Simulation summary

According to LDA, PbTe in P63/mmc (+1% uniaxial strain along [0001]) has a total energy per atom referenced to zero strain of 0.557 meV atom⁻¹ and a uniaxial stress (tension positive) of 0.517 GPa.

According to PET-MAD-S 1.6+D3(BJ) (machine-learned potential), C<sub>7</sub>H<sub>4</sub>Br<sub>2</sub>O in P2<sub>1</sub>/m ((010) plane strained biaxially by +3%) has a total energy per atom referenced to zero strain of 1.685 meV atom⁻¹ and a mean biaxial stress (tension positive) of 0.628 GPa.

According to WC, H3GaNF3 in Aem2 (+1.5% biaxial strain in the (010) plane) has a total energy per atom referenced to zero strain of 0.996 meV atom⁻¹ and a mean biaxial stress (tension positive) of 1.131 GPa.

At the PET-OMat-S (machine-learned potential) level, GeS2 in I-42d (-3% uniaxial strain along [001]) shows a total energy per atom referenced to zero strain of 0.963 meV atom⁻¹ and a uniaxial stress (tension positive) of -0.399 GPa.

According to r²SCAN, N8 Si3 Sn3 in C2 (uniaxially strained by +0.5% along [001]) has a total energy per atom referenced to zero strain of 0.127 meV atom⁻¹ and a uniaxial stress (tension positive) of 0.783 GPa.

According to rev-vdW-DF2, GeC in P63/mmc (-3.6% uniaxial strain along [0001], other dimensions held) has a total energy per atom referenced to zero strain of 2.824 meV atom⁻¹ and a uniaxial stress (tension positive) of -1.342 GPa.

At the r²SCAN level, Ge4 Lu3 Sc1 in Cm ((010) plane strained biaxially by -2%) (remark: doubtful) shows a total energy per atom referenced to zero strain of 10.86 meV atom⁻¹.

At the EAM (force field) level, Co1 Ni3 Pd1 in Imm2 (uniaxially strained by -1.2% along [001]) shows a total energy per atom referenced to zero strain of 0.670 meV atom⁻¹ and a uniaxial stress (tension positive) of -1.551 GPa.

According to HSE06, Co3 Cu2 Nb4 Ni3 in Pm ((001) in-plane biaxial strain of +1.6%, no out-of-plane cell relaxation) has a total energy per atom referenced to zero strain of 9.241 meV atom⁻¹ and a mean biaxial stress (tension positive) of 7.018 GPa.

At the PET-OMat-S (machine-learned potential) level, As4 Mo1 Nb1 in P2/m (+2.25% [010]/[001] shear strain) shows a total energy per atom referenced to zero strain of 3.093 meV atom⁻¹ and a τ of 2.457 GPa.

At the GFN1-xTB (tight binding) level, Al1 Ru9 in P-6m2 ((11-20) in-plane biaxial strain of -1.5%, no out-of-plane cell relaxation) shows a total energy per atom referenced to zero strain of 8.715 meV atom⁻¹ and a mean biaxial stress (tension positive) of -7.603 GPa.

According to rigid-ion Morse (force field), Mg2TiO4 in Imma (-2.4% biaxial strain in the (010) plane) has a total energy per atom referenced to zero strain of 11.12 meV atom⁻¹ and a mean biaxial stress (tension positive) of -6.919 GPa.

According to CHGNet 0.3.0 (machine-learned potential), C1 Hf2 N4 Ti3 in I4mm ((110) plane strained biaxially by -1%) has a total energy per atom referenced to zero strain of 2.345 meV atom⁻¹ and a mean biaxial stress (tension positive) of -3.526 GPa.

According to PET-MAD-S 1.6 (machine-learned potential), C2 Mo3 N2 Ti5 in C2 (+6.75% [100]/[010] shear strain) has a total energy per atom referenced to zero strain of 18.67 meV atom⁻¹ and a τ of 7.149 GPa.

According to r²SCAN, rock-salt KBr in Fm-3m (uniaxially strained by -3% along [111]) has a total energy per atom referenced to zero strain of 1.566 meV atom⁻¹ and a uniaxial stress (tension positive) of -0.401 GPa.

According to PBEsol, Ge1 Si1 in P-6m2 ((10-10) plane strained biaxially by +1.5%) has a total energy per atom referenced to zero strain of 5.409 meV atom⁻¹ and a mean biaxial stress (tension positive) of 2.651 GPa.